Simulation summary

The reaction O-H* + Ru(tmm)(CO)3 → O-Ru(CO)3(tmm·H)* (Ru(tmm)(CO)3 = tricarbonyl(trimethylenemethane)ruthenium) at a full inhibitor layer of (dimethylamino)dimethyl(3,3,3-trifluoropropyl)silane (bound by SiMe2(C2H4CF3)(NMe2) + H* → SiC5H10F3* + C2H7N; 2.1 per nm²) on amorphous SiO2 with 4.1 OH per 100 Å² of surface (1.45 nm² cell, gas at 10 Pa) was studied in transition-state theory on rev-vdW-DF2//r2SCAN+rVV10 (remark: not checked against measurements; from a constrained structure, not a true saddle; one patch of a glass that a learned potential made; the slab has a lower form; with estimated vibrations), where its Arrhenius activation energy of the reaction from the adsorbed state at 250 °C equals 1.52 eV, its log10(k/s⁻¹) from the adsorbed state at 250 °C equals -2.7, its log10 of the reverse rate constant in s⁻¹ at 250 °C equals 6.1 and its log10 of the forward turnover frequency in s⁻¹ at 250 °C, neglecting the reverse reaction equals -12.0.

Within optB88-vdW//r2SCAN+rVV10, the reaction [C4H9S]* + HfCpCl3 → Cl* + [C4H9S]Hf(C5H5)Cl2 (HfCpCl3 = trichloro(cyclopentadienyl)hafnium) at a full inhibitor layer of butanethiol (bound by BuSH + OH* → C4H9S* + H2O; 3.3 per nm²) on amorphous HfO2 with 6.7 OH per nm² (1.19 nm² cell) (remark: not checked against measurements; one patch of a glass that a learned potential made) is found to have a ΔEr for non-interacting reactants going to non-interacting products of 0.29 eV.

Within transition-state theory on rev-vdW-DF2//r2SCAN+rVV10, bis(ethylcyclopentadienyl)manganese adsorbed on bare Ru(0001) (1.01 nm² cell) (remark: this method missed its lab check on desorption; crowded by its periodic images; the adsorbed molecule has a nearly broken bond; the gas's spin state is unsure) is found to have an Arrhenius desorption activation energy of the intact molecule at 250 °C of 4.34 eV, a log10 of the molecular desorption rate constant in s⁻¹ at 150 °C of -30.0, a log10 of the molecular desorption rate constant in s⁻¹ at 250 °C of -20.1, a log10 of the molecular desorption rate constant in s⁻¹ at 350 °C of -13.4 and a log10 of the molecular desorption rate constant in s⁻¹ at 450 °C of -8.6.

The reaction [C4H9S]* + AlH3(NMe3) → H* + [C4H9S]AlH2(NMe3) (AlH3(NMe3) = trihydrido(trimethylamine)aluminium) at a full inhibitor layer of butanethiol (bound by BuSH → C4H9S* + ½ H2; 6.1 per nm²), less one molecule per cell, on pristine Cu(111) (1.48 nm² cell, gas at 10 Pa) was studied in transition-state theory on optB88-vdW//r2SCAN+rVV10 (remark: not checked against measurements; with estimated vibrations), where its Arrhenius-form activation energy for release of the gaseous product from the surface at 250 °C equals 1.56 eV and its log10(k_des/s⁻¹) of the gaseous product at 250 °C equals 4.1.

Within r2SCAN+rVV10, Mo(CO)6 adsorbed on a full inhibitor layer of butylamine (bound by BuNH2 → C4H10N* + ½ H2; 5.6 per nm²) on bare TiN(100) (1.78 nm² cell) (remark: not checked against measurements; its electronic state is in doubt) is found to have an adsorption energy for molecular (undissociated) adsorption, negative if favorable of -0.32 eV.

Within optB88-vdW//r2SCAN+rVV10, MoO2Cl2 adsorbed on a full inhibitor layer of CF3C2H4SH (bound by CF3C2H4SH → C3H4SF3* + ½ H2; 5.9 per nm²), less one molecule per cell, on bare Mo(110) (1.54 nm² cell) (remark: not checked against measurements; it binds more strongly between the inhibitors; the reference layer relaxed to a lower form) is found to have an adsorption energy for molecular (undissociated) adsorption, negative if favorable of -0.52 eV.

Within transition-state theory on r2SCAN+rVV10, the reaction Ru(tmm)(CO)3 → Ru(tmm)(CO)2* + CO (Ru(tmm)(CO)3 = tricarbonyl(trimethylenemethane)ruthenium) at a full inhibitor layer of (dimethylamino)trimethylsilane (bound by SiMe3(NMe2) + H* → SiC3H9* + C2H7N; 2.8 per nm²) on native cobalt oxide, modelled as wurtzite CoO(0001) with 5.7 bridging OH/nm² (1.40 nm² cell, gas at 10 Pa) (remark: not checked against measurements; from a constrained structure, not a true saddle; with estimated vibrations) is found to have a log10 of the prefactor of the reaction from the adsorbed state in s⁻¹ at 250 °C of 13.0 and a log10(k/s⁻¹) from the adsorbed state at 250 °C of -22.6.

Within transition-state theory on r2SCAN+rVV10, the reaction [C6H5O3P]H* + MoCl5 → [C6H5O3P]MoCl4* + HCl at a full inhibitor layer of phenylphosphonic acid (bound by PhPO3H2 → PC6H6O3* + ½ H2; 2.0 per nm²) on pristine W(110) (1.48 nm² cell, gas at 10 Pa) (remark: not checked against measurements; the adsorbed precursor is ionized, so this holds only at about one per cell; with estimated vibrations) is found to have an Arrhenius activation energy of the reaction from the adsorbed state at 400 °C of 0.59 eV, a log10 of the prefactor of the reaction from the adsorbed state in s⁻¹ at 400 °C of 11.4 and a log10(k/s⁻¹) from the adsorbed state at 400 °C of 6.9.

Within r2SCAN+rVV10, methoxo(methyl)bis(methylcyclopentadienyl)hafnium adsorbed on amorphous Al2O3 with 7.2 F per nm² (2.22 nm² cell) (remark: one patch of a glass that a learned potential made; the slab has a lower form) is found to have a nearest-neighbor distance from the molecule's O to surface Al of 1.84 Å, a maximum Hf-O bond strain in the molecule on adsorption of 12 % and a q_Bader of the adsorbed molecule of 0.06 e.

Within RPBE//r2SCAN+rVV10, H2O adsorbed on a full inhibitor layer of bis(dimethylamino)dimethylsilane (bound by SiMe2(NMe2)2 → SiC4H12N* + C2H6N*; 1.3 per nm²) on bare C54-TiSi2(001) (1.57 nm² cell) (remark: r2SCAN+rVV10 missed its lab check on layers' densities and losses; the slab has a lower form) is found to have an adsorption energy for molecular (undissociated) adsorption, negative if favorable of -0.09 eV.

Within transition-state theory on HSE06-D3(BJ)//r2SCAN+rVV10, the reaction Mo(CO)2(NO)* + H2 → MoH(CO)2(NO)* + H* (with that H on an atom that held the fragment) on β-Si3N4(0001) with 6.0 OH and 6.0 NH per nm², carrying the product of O-H* + Mo(MeCp)(CO)2(NO) → O-Mo(CO)2(NO)* + MeCpH (1.50 nm² cell, gas at 10 Pa) (remark: not checked against measurements; the precursor's own reaction is doubtful; the product can fall back, so it assumes a further step that takes 1 s; the slab has a lower form; with estimated vibrations) is found to have a lg(r_net / s⁻¹) per site, competing pathways excluded, T = 150 °C of -18.7, a lg(r_net / s⁻¹) per site, competing pathways excluded, T = 250 °C of -17.1, a lg(r_net / s⁻¹) per site, competing pathways excluded, T = 350 °C of -16.0 and a lg(r_net / s⁻¹) per site, competing pathways excluded, T = 450 °C of -15.2.

Within transition-state theory on rev-vdW-DF2//r2SCAN+rVV10, the reaction C4H9S* + H2 → BuSH + H* at a full inhibitor layer of butanethiol (bound by BuSH + OH* → C4H9S* + H2O; 4.1 per nm²) on native oxide of molybdenum, modeled as amorphous MoO3 with 4.1 OH per nm² (1.46 nm² cell, gas at 10 Pa) (remark: r2SCAN+rVV10 missed its lab check on layers' densities and losses; a lower path may exist; one patch of a glass that a learned potential made; the loss may only thin the layer) is found to have a lg(r_net / s⁻¹) per site, competing pathways excluded, T = 150 °C of -14.0, a lg(r_net / s⁻¹) per site, competing pathways excluded, T = 250 °C of -10.9, a lg(r_net / s⁻¹) per site, competing pathways excluded, T = 350 °C of -8.7 and a lg(r_net / s⁻¹) per site, competing pathways excluded, T = 450 °C of -7.1.